With r2SCAN+D3(BJ), we obtain for CsAgC2 (P42/mmc) a mean electronic relative permittivity of 3.193, a long-wavelength refractive index (mean over directions) of 1.787 and a birefringence (extraordinary less ordinary index) of -0.191.

With LDA, we obtain for RbClF2 (R-3m) (in the CsClF2 lattice) a mean electronic relative permittivity of 1.939, a long-wavelength refractive index (mean over directions) of 1.392 and a birefringence (extraordinary less ordinary index) of 0.207.

With HLE16, we obtain for LiAg2BiCl6 (R3) a mean electronic relative permittivity of 3.125, a long-wavelength refractive index (mean over directions) of 1.768 and a birefringence (extraordinary less ordinary index) of -0.034.

Calculations on ScSnIO6 (P312) (+2.4% biaxial strain in the (0001) plane) with GGA-PBEsol (remark: doubtful) yield a mean electronic relative permittivity of 6.179 and a long-wavelength refractive index (mean over directions) of 2.486.

With EV93, we obtain for Ag2SI4 (I4/m) a mean electronic relative permittivity of 6.682 and a long-wavelength refractive index (mean over directions) of 2.585.

Calculations on ZnO (I4/m) with GGA-PBEsol (remark: doubtful) yield a mean electronic relative permittivity of 4.183 and a long-wavelength refractive index (mean over directions) of 2.045. Measurements on ZnO (wurtzite, P63mc) find an electronic permittivity of 3.75. Measurements on ZnO (zincite, P63mc) find a refractive index of 2.

With r²SCAN, we obtain for CsAg2Cl2I (P21/m) a mean electronic relative permittivity of 3.297 and a long-wavelength refractive index (mean over directions) of 1.816.

Calculations on ZnInAlSeS3 (P1) with GGA-PBEsol yield a mean electronic relative permittivity of 6.195 and a long-wavelength refractive index (mean over directions) of 2.489.

Calculations on K2Li2SnTe4 (Fmm2) (+1.2% (001) biaxial strain) with r2SCAN+D3(BJ)-ATM yield a mean electronic relative permittivity of 5.633 and a long-wavelength refractive index (mean over directions) of 2.373.

With r2SCAN+D3(BJ)-ATM, we obtain for Ga3BP4 (R3m) (uniaxial [0001] strain of +2%, laterally clamped) (remark: doubtful) a mean electronic relative permittivity of 9.685 and a long-wavelength refractive index (mean over directions) of 3.112.

With r²SCAN, we obtain for Ga6ScAlO12 (R-3) a mean electronic relative permittivity of 3.965, a long-wavelength refractive index (mean over directions) of 1.991 and a birefringence (extraordinary less ordinary index) of -0.054.

Calculations on Ba3Ca3Se5S (Cm) with r²SCAN yield a mean electronic relative permittivity of 4.939 and a long-wavelength refractive index (mean over directions) of 2.222.

With GGA-PBEsol, we obtain for MgSnO3 (Cmcm) a mean electronic relative permittivity of 4.257 and a long-wavelength refractive index (mean over directions) of 2.063.

Calculations on ordered In2S2Te0.5Se0.5 (Imm2) (+4.5% shear, axes [010] and [001]) with r2SCAN+D3(BJ) yield a mean electronic relative permittivity of 4.978 and a long-wavelength refractive index (mean over directions) of 2.231.

Calculations on Y6WO12 (R-3) with r²SCAN yield a mean electronic relative permittivity of 4.208, a long-wavelength refractive index (mean over directions) of 2.051 and a birefringence (extraordinary less ordinary index) of -0.052.

Calculations on Rb2AgSb (Cmcm) with r²SCAN yield a mean electronic relative permittivity of 6.050 and a long-wavelength refractive index (mean over directions) of 2.460.

Calculations on CaZn2WO6 (R3) with GGA-PBEsol yield a mean electronic relative permittivity of 4.976, a long-wavelength refractive index (mean over directions) of 2.231 and a birefringence (extraordinary less ordinary index) of -0.044.

With GGA-PBEsol, we obtain for ordered Mg0.5Cd0.5SiSb1.5P0.5 (P1) (remark: doubtful) a mean electronic relative permittivity of 14.34 and a long-wavelength refractive index (mean over directions) of 3.787.

With BLYP, we obtain for PoAlGaSe4 (I-4) a mean electronic relative permittivity of 8.311, a long-wavelength refractive index (mean over directions) of 2.883 and a birefringence (extraordinary less ordinary index) of -0.477.

With r2SCAN+D3(BJ)-ATM, we obtain for Ca2SeF2 (P-3m1) a mean electronic relative permittivity of 3.407, a long-wavelength refractive index (mean over directions) of 1.846 and a birefringence (extraordinary less ordinary index) of -0.104.

Calculations on ordered CsLaZn0.5Cd0.5S3 (Amm2) with r2SCAN+D4 yield a mean electronic relative permittivity of 4.313 and a long-wavelength refractive index (mean over directions) of 2.077.

Calculations on LiTlCl2 (Cmcm) (+1.5% (010) biaxial strain) with r²SCAN yield a mean electronic relative permittivity of 3.380 and a long-wavelength refractive index (mean over directions) of 1.839.

With r²SCAN, we obtain for ordered SrSe0.2S0.6Te0.2 (Cm) a mean electronic relative permittivity of 4.595 and a long-wavelength refractive index (mean over directions) of 2.143.

With GGA-PBEsol, we obtain for ordered Sn0.75Ge0.25O2 (P-4m2) (+2% (110) biaxial strain) (remark: doubtful) a mean electronic relative permittivity of 4.392 and a long-wavelength refractive index (mean over directions) of 2.096.

Calculations on MgB2Se4 (I4/m) with r2SCAN+D3(BJ)-ATM yield a mean electronic relative permittivity of 5.904 and a long-wavelength refractive index (mean over directions) of 2.430.

With GGA-PBEsol, we obtain for BeCd3Se2Te2 (Fmm2) (remark: doubtful) a mean electronic relative permittivity of 8.208 and a long-wavelength refractive index (mean over directions) of 2.865.

Calculations on Li2SrO2 (P-3m1) with GGA-PBEsol yield a mean electronic relative permittivity of 3.458, a long-wavelength refractive index (mean over directions) of 1.859 and a birefringence (extraordinary less ordinary index) of -0.037.

Calculations on AgGa5S4Se4 (P-42m) with GGA-PBEsol (remark: doubtful) yield a mean electronic relative permittivity of 7.703 and a long-wavelength refractive index (mean over directions) of 2.776.

Calculations on CuZn2AlS4 (I-42m) with GGA-PBEsol yield a mean electronic relative permittivity of 6.517, a long-wavelength refractive index (mean over directions) of 2.553 and a birefringence (extraordinary less ordinary index) of -0.007.

With r²SCAN, we obtain for Pb2SnZnSe4 (Pm) (in the Pb2SnZnS4 lattice) a mean electronic relative permittivity of 9.755 and a long-wavelength refractive index (mean over directions) of 3.123.

Calculations on Mg6Te5S (Pm) with GGA-PBEsol yield a mean electronic relative permittivity of 5.484 and a long-wavelength refractive index (mean over directions) of 2.342.

Calculations on Na2TlBiI4Br2 (P1) with r²SCAN yield a mean electronic relative permittivity of 4.322 and a long-wavelength refractive index (mean over directions) of 2.079.